First-principles data

At the hybrid DFT (HSE06) level, Mo2SSeTe2 [P3m1] shows a calculated band gap of 0.40 eV.
At the DFT (r2SCAN) level, 6H-SiC [P63mc] (started as P63mc (form 2)) shows a density of 3.225 g/cm³, a mean distance to the nearest neighbour of 1.885 Å, a lattice constant a of 3.078 Å, a lattice constant c of 15.10 Å and a shortest distance from Si to another atom of 1.884 Å. As measured, it has a density of 3.2 g/cm³ (α (6H)) and a = 3.073, c = 15.07 Å (α, 6H).
According to r2SCAN+rVV10, Ba2NiN2 [I4/mmm] has a calculated band gap of 0.59 eV.
At the PET-OMAD-S+D3(BJ) (machine-learned potential) level, Sb2STe2 [Cm] shows a lowest optical phonon at the zone centre (negative if imaginary) of 21.16 cm⁻¹.